Simulation summary

Within r2SCAN, Pd12Cu5Au in C2/m is found to have a Drude plasma energy ħΩ_p of 4.82 eV, an RMS Fermi velocity of 3.53 ×10⁵ m/s, a ρλ of 9.95 ×10⁻¹⁶ Ω m², a min. plasma freq. of 4.31 eV, a maximum Drude plasma frequency of 5.18 eV and a product of bulk resistivity and mean free path (ρ0λ) along the optimal axis of 8.37 ×10⁻¹⁶ Ω m².

Sc4W2Si3C3 in C2/c was studied in r2SCAN, where its Drude plasma energy ħΩ_p equals 2.14 eV, its RMS Fermi velocity equals 2.88 ×10⁵ m/s, its ρλ equals 35.2 ×10⁻¹⁶ Ω m², its min. plasma freq. equals 1.83 eV, its maximum Drude plasma frequency equals 2.48 eV and its product of bulk resistivity and mean free path (ρ0λ) along the optimal axis equals 29.3 ×10⁻¹⁶ Ω m².

Ti2ZnC in R-3m was studied in r2SCAN, where its Drude plasma energy ħΩ_p equals 3.61 eV, its RMS Fermi velocity equals 3.37 ×10⁵ m/s, its ρλ equals 14.5 ×10⁻¹⁶ Ω m², its min. plasma freq. equals 3.06 eV, its maximum Drude plasma frequency equals 3.86 eV and its product of bulk resistivity and mean free path (ρ0λ) along the optimal axis equals 12.4 ×10⁻¹⁶ Ω m².

Within r2SCAN, Y2PtGa2 in C2/m is found to have a Drude plasma energy ħΩ_p of 3.03 eV, an RMS Fermi velocity of 4.28 ×10⁵ m/s, a ρλ of 24.8 ×10⁻¹⁶ Ω m², a min. plasma freq. of 1.87 eV, a maximum Drude plasma frequency of 4.09 eV and a product of bulk resistivity and mean free path (ρ0λ) along the optimal axis of 14.2 ×10⁻¹⁶ Ω m².

Within r2SCAN, La2Co3Si in R-3m is found to have a Drude plasma energy ħΩ_p of 3.94 eV, an RMS Fermi velocity of 4.25 ×10⁵ m/s, a ρλ of 14.2 ×10⁻¹⁶ Ω m², a min. plasma freq. of 3.56 eV, a maximum Drude plasma frequency of 4.60 eV and a product of bulk resistivity and mean free path (ρ0λ) along the optimal axis of 11.3 ×10⁻¹⁶ Ω m².

Within r2SCAN, LaY6Al2 in C2/m is found to have a Drude plasma energy ħΩ_p of 1.57 eV, an RMS Fermi velocity of 2.41 ×10⁵ m/s, a ρλ of 51.4 ×10⁻¹⁶ Ω m², a min. plasma freq. of 0.95 eV, a maximum Drude plasma frequency of 2.22 eV and a product of bulk resistivity and mean free path (ρ0λ) along the optimal axis of 28.2 ×10⁻¹⁶ Ω m².

La12In3Ga in P4/mmm was studied in r2SCAN, where its Drude plasma energy ħΩ_p equals 3.24 eV, its RMS Fermi velocity equals 3.15 ×10⁵ m/s, its ρλ equals 16.5 ×10⁻¹⁶ Ω m², its min. plasma freq. equals 3.12 eV, its maximum Drude plasma frequency equals 3.30 eV and its product of bulk resistivity and mean free path (ρ0λ) along the optimal axis equals 15.6 ×10⁻¹⁶ Ω m².

Ba6Au2Zn in Fmmm was studied in r²SCAN+rVV10, where its Drude plasma energy ħΩ_p equals 3.18 eV, its RMS Fermi velocity equals 4.22 ×10⁵ m/s, its ρλ equals 21.7 ×10⁻¹⁶ Ω m², its min. plasma freq. equals 3.00 eV, its maximum Drude plasma frequency equals 3.49 eV and its product of bulk resistivity and mean free path (ρ0λ) along the optimal axis equals 17.4 ×10⁻¹⁶ Ω m².

Within r2SCAN, V6ZnAl in Amm2 is found to have a Drude plasma energy ħΩ_p of 1.91 eV, an RMS Fermi velocity of 1.58 ×10⁵ m/s, a ρλ of 23.3 ×10⁻¹⁶ Ω m², a min. plasma freq. of 1.75 eV, a maximum Drude plasma frequency of 2.09 eV and a product of bulk resistivity and mean free path (ρ0λ) along the optimal axis of 19.9 ×10⁻¹⁶ Ω m².

Within r2SCAN, Pt6Ga8Al in R-3 is found to have a Drude plasma energy ħΩ_p of 5.06 eV, an RMS Fermi velocity of 8.56 ×10⁵ m/s, a ρλ of 18.1 ×10⁻¹⁶ Ω m², a min. plasma freq. of 4.05 eV, a maximum Drude plasma frequency of 5.49 eV and a product of bulk resistivity and mean free path (ρ0λ) along the optimal axis of 15.7 ×10⁻¹⁶ Ω m².

LiNi2Si in Fm-3m was studied in r2SCAN, where its Drude plasma energy ħΩ_p equals 6.96 eV, its RMS Fermi velocity equals 5.95 ×10⁵ m/s and its ρλ equals 6.35 ×10⁻¹⁶ Ω m².

Within r2SCAN, HfZrSi2 in Pmc2_1 is found to have a Drude plasma energy ħΩ_p of 2.80 eV, an RMS Fermi velocity of 5.05 ×10⁵ m/s, a ρλ of 32.8 ×10⁻¹⁶ Ω m², a min. plasma freq. of 2.76 eV, a maximum Drude plasma frequency of 2.83 eV and a product of bulk resistivity and mean free path (ρ0λ) along the optimal axis of 31.3 ×10⁻¹⁶ Ω m².

Y2Ir3AlSi4 in P-4m2 was studied in r2SCAN, where its Drude plasma energy ħΩ_p equals 4.43 eV, its RMS Fermi velocity equals 5.28 ×10⁵ m/s, its ρλ equals 14.1 ×10⁻¹⁶ Ω m², its min. plasma freq. equals 2.54 eV, its maximum Drude plasma frequency equals 5.12 eV and its product of bulk resistivity and mean free path (ρ0λ) along the optimal axis equals 10.8 ×10⁻¹⁶ Ω m².

Within r2SCAN, Fe6Si in R-3m is found to have a Drude plasma energy ħΩ_p of 5.29 eV, an RMS Fermi velocity of 4.28 ×10⁵ m/s, a ρλ of 9.78 ×10⁻¹⁶ Ω m², a min. plasma freq. of 4.54 eV, a maximum Drude plasma frequency of 5.63 eV and a product of bulk resistivity and mean free path (ρ0λ) along the optimal axis of 8.70 ×10⁻¹⁶ Ω m².

EuS (europium sulphide) in Pm-3m was studied in r2SCAN, where its Drude plasma energy ħΩ_p equals 1.17 eV, its RMS Fermi velocity equals 2.28 ×10⁵ m/s, its ρλ equals 92.4 ×10⁻¹⁶ Ω m² and its charge-current spin polarization Pj equals 100 %.

CaY4Ag5 in P4/mmm was studied in r2SCAN, where its Drude plasma energy ħΩ_p equals 4.41 eV, its RMS Fermi velocity equals 5.52 ×10⁵ m/s, its ρλ equals 14.5 ×10⁻¹⁶ Ω m², its min. plasma freq. equals 3.79 eV, its maximum Drude plasma frequency equals 4.69 eV and its product of bulk resistivity and mean free path (ρ0λ) along the optimal axis equals 12.9 ×10⁻¹⁶ Ω m².